short-circuited SrMoO$_3$(001)/wurtzite Al$_{0.67}$Sc$_{0.33}$N(0001)/SrMoO$_3$(001) capacitor with SrO-terminated electrodes, 8 cation planes thick, ordered alloy with zigzag chains of the rarer cation, cubic perovskite SrMoO3 strained to fit the film, abrupt single-domain model, at the interface that the polarization points away from by r2SCAN+rVV10 (remark: not checked against measurements; an electrode reconstructed) => number of contacts from film Sc to electrode O, normalized by interface area 1.2 per nm², min. contact length (film Sc to electrode O) 2.08 Å, mean interfacial bond length between film Sc and electrode O 2.08 Å, number of contacts from film N to electrode Sr, normalized by interface area 13.3 per nm², min. contact length (film N to electrode Sr) 2.60 Å, mean interfacial bond length between film N and electrode Sr 2.84 Å